Formula  Space group  Case  Functional  Remark  Result  experiment
alumotantite (AlTaO4)  -  (010)-oriented surface, 11.3 Å thick  PBEsol  -  E_vac − E_VBM 7.09 eV  -
Li3Al2  R-3m, No. 166  -  PBEsol  -  electronic density of states near the Fermi level (within about 0.4 eV) 0.191 states/eV per atom  -
delafossite CuInO2  R-3m  (10-10) surface, 5.7 Å film  PBEsol  -  mean nearest-neighbor separation 1.870 Å; slab thickness between the outermost nuclei 5.187 Å; separation of the closest pair of atoms 1.736 Å  -
Li2NbAsO6  R3, No. 146  Mo_Nb defect, 1-in-4 replacement  PBEsol  -  a 5.054 Å; cell length c 14.00 Å; ⟨d_NN⟩ (dopant site, 6-fold coordination) 1.956 Å; volumetric strain based on volume per atom 0.384 %  -
Ag3NbS4  P-43m, No. 215  -  PBEsol  doubtful  electron band mass 1.34 m₀  -
Pt5PdSi3  C2, No. 5  Ni_Pd defect, 1-in-4 replacement  r2SCAN  -  electronic density of states near the Fermi level (within about 0.4 eV) 0.279 states/eV per atom  -
GaP  -  (110)-oriented surface, 15.4 Å thick  PET-MAD-S 1.6+D3(BJ) (machine-learned potential)  -  surface energy per unit area 1.05 J m-2  surface energy = 1.9 J/m² (zinc-blende, (110) face)
α-AgCuPO4  -  V_Cu (q = 0) defect, 28 atoms per supercell, pure elements as reference  r2SCAN  doubtful: the cells may be in different spin or electronic states, so their differences needn't come from the stated change  defect formation enthalpy ΔH_f 1.20 eV  -
ordered In0.75Ga0.25Se0.75S0.25  P3m1, No. 156  Sn_Ga defect, (0001) biaxial strain ε_∥ = -1.6% (ordered-cell indexing), 1 of 4 sublattice sites  PBE+D3(BJ)  doubtful: the moment doesn't fit the electron count, so bands are partly filled on this k-mesh  net spin magnetisation per cell 0.556 μB; maximum spin magnetic moment on a single atom 0.091 μB  -
PtS2  P-3m1, No. 164  freestanding sheet, N = 3 layers  PBE+D3(BJ)  -  electron band mass 0.37 m₀  -
Ge2SiC3  Cm, No. 8  Sb_Ge defect (3-fold site), 1-in-12 replacement  SCAN  doubtful: it includes the strain energy of another functional's geometry  energy of substitution 2.38 eV  -
Ga2S2Te  I4_1md, No. 109  Ga_i (q = 0) defect, 30 atoms per supercell, pure elements as reference  SevenNet-0 (machine-learned potential)  -  defect formation enthalpy ΔH_f 0.35 eV  -
MoO3-II  -  freestanding sheet, N = 2 layers  rVV10  -  E_vac − E_VBM 8.55 eV  MoO3 (Pnma): ionisation energy = 9.5 eV
ordered Ga0.75Al0.25As  Amm2, No. 38  Ge_As defect (next to 4 Ga), with 12.5% germanium  mBJ  -  calculated largest energy gap near the Fermi level 1.178 eV; calculated HOMO-LUMO gap 0.000 eV  Ga0.75Al0.25As (alloy, F-43m): band gap = 1.81 eV (film, 300 K, direct, reflectivity)
CoFe  -  (001)-oriented film, ~8 Å slab cut parallel to {110} of the cubic parent structure, with Ru occupying the outermost Fe sites  revPBE  -  electronic density of states near the Fermi level (within about 0.2 eV) 1.668 states/eV per atom; spin polarization around the Fermi energy -32.61 %; maximum spin magnetic moment on a single atom 1.770 μB  -
Ba2BiTaO6  R-3  neutral Ta vacancy, 40-atom cell, from the pure elements  r2SCAN  doubtful: it includes the strain energy of another functional's geometry  defect formation enthalpy ΔH_f 12.12 eV  -
WC-type MoN  P-6m2, No. 187  (11-20)-oriented surface, 8.6 Å thick  PBEsol  doubtful: it includes the strain energy of another functional's geometry  surface energy per unit area 2.22 J m-2  -
Ba2ZrSnO6  P4/mmm  neutral O vacancy (next to 2 Sn), 30-atom cell, from the pure elements  r2SCAN  -  defect formation enthalpy ΔH_f 4.99 eV  -
AlCu  R-3m, No. 166  (11-20)-oriented surface, 8.2 Å thick  PBEsol  -  calculated band gap 0.00 eV  bulk AlCu (body-centered orthorhombic): band gap = 0 eV (metallic, no gap)
ordered PtS0.5TeSe0.5  P3m1, No. 156  I_S defect, 1-in-4 replacement  PBE+D3(BJ)  -  electronic density of states near the Fermi level (within about 0.4 eV) 0.353 states/eV per atom  -
Zr2HfSiO8  Cmmm, No. 65  vanadium on the Hf site, 1-in-4 replacement  PBE  -  net spin magnetisation per cell 1 μB  -
baddeleyite-type HfO2  -  (010)-oriented surface, 10.4 Å thick  PBE  -  conduction band minimum below the vacuum level 1.70 eV  HfO2 (phase not stated): electron affinity = 2.5 eV
ordered PbTe0.25S0.25Se0.5  P4mm, No. 99  (110)-oriented surface, 12.3 Å thick  HSE06  -  E_vac − E_VBM 4.68 eV  -
calcite-type FeCO3  -  N_O defect, with 16.7% nitrogen  PBEsol  doubtful  electronic density of states near the Fermi level (within about 0.4 eV) 0.584 states/eV per atom; spin polarization around the Fermi energy -64.58 %  -
alpha-Fe  -  Co_Fe defect, 1-in-32 replacement  LDA  -  a 2.756 Å; ⟨d_NN⟩ (dopant site, 8-fold coordination) 2.388 Å; volumetric strain based on volume per atom 0.174 %  -
Al3InGa2As6  P1  -  PBEsol  -  mean atomic volume 23.6 Å^3/atom  -
ordered W0.2Mo0.8C  Amm2, No. 38  (010)-oriented surface, 7.2 Å thick  PBEsol  -  E_vac − E_F 4.34 eV  -
Cr2SbBr2I  Pmm2, No. 25  freestanding sheet, 1 ML  rev-vdW-DF2  -  spin polarization around the Fermi energy 85.08 %; maximum spin magnetic moment on a single atom 3.397 μB  -
Ru2SnSeS2  Pc  -  PBEsol  -  incompressibility 138 GPa  -
Co  Fm-3m  (111) surface, 16.0 Å film  revPBE  -  electronic density of states near the Fermi level (within about 0.2 eV) 0.986 states/eV per atom; spin polarization around the Fermi energy -69.62 %; maximum spin magnetic moment on a single atom 1.707 μB  -
LiPbOI  C2/m  -  PBEsol  -  m_h* (harmonic average over directions) 2.737 m₀  -
ordered Ga0.2In0.8Sb  Imm2, No. 44  -  PET-OMAD-S (machine-learned potential)  -  E_f -0.08 eV atom⁻¹  -